1. 4H-SiC (space group P63mc), Cl on C's site, 4H polytype, hexagonal (h) C site, charge +3: r2SCAN chlorine–silicon distance for the 3 closest silicon neighbors 2.28 angstrom, spring constant along the Cl–Si axis for each of the 3 nearest Si atoms 2.5 eV/Å², interatomic distance r(Cl–Si) to the 4th closest Si atom 2.31 angstrom, k_stretch(Cl–Si) for the 4th nearest Si 2.2 eV/Å²